{"formula": "Cr2PtB2", "sg": "Immm", "xc": "vdW-DF-cx", "remark": "not the ground state; doubtful: it includes the strain energy of another functional's geometry", "formation energy per atom [eV per atom]": -0.24}
{"formula": "HfTa3V4", "sg": "Cmmm, #65", "xc": "r2SCAN", "formation energy per atom [eV per atom]": 0.08}